First-principles data

formula; space group; case; theory; remark; result
Ta4SnC2As; P-6m2; Zr substituting for Ta (site 1 of 2), 1 in 16; rev-vdW-DF2; -; density of states within about 0.4 eV of the Fermi energy 0.397 states/eV per atom
MgTlO6I; P312; (11-20) slab, slab thickness = 10.4 Å; DFT (LDA); doubtful: it includes the strain energy of another functional's geometry; surface energy 1.51 J/m²
Ti5Pd6Al; Immm; -; PET-OMat-S (machine-learned potential); -; average volume per atom 15.5 Å^3/atom
YScInAl; P4mm; Cd substituting for In, 1 in 8; optPBE-vdW; doubtful: it includes the strain energy of another functional's geometry; ΔE_sub 0.06 eV
Mg3La4Co2; P2/m; (110) slab, slab thickness = 6.6 Å; DFT (r2SCAN); -; surface energy 0.94 J/m²
YLuO3; R3c; -; DFT (r2SCAN); -; electron effective mass 0.47 m0
Mo3Co3Al2; R32; (10-10) surface, 10.0 Å film; hybrid DFT (HSE06); -; density of states within about 0.2 eV of the Fermi energy 0.556 states/eV per atom
pyrochlore gadolinium stannate; -; selenium at the oxygen position (SeO) (next to 4 Gd), 1/28 substitution; DFT (r2SCAN); -; "cell spin magnetic moment 56 μB; largest local spin magnetic moment μ_spin 6.917 μB"
Ti2WPd3Ge3; Amm2; neutral Ge vacancy (next to 6 Pd, 2 Ti and 1 W), 36-atom cell; DFT (PBEsol); -; density of states within about 0.4 eV of the Fermi energy 0.720 states/eV per atom
Pt2Au3Ag2; C2/m; (100) slab, slab thickness = 9.5 Å; HSE03; -; calculated bandgap energy 0.00 eV
Li2TlAsSe3S; Cm; -; DFT (PBEsol); doubtful; static k value 15.1
AgInSeTe; Cc; (010) slab, slab thickness = 8.8 Å; TASK; -; ionization potential 5.53 eV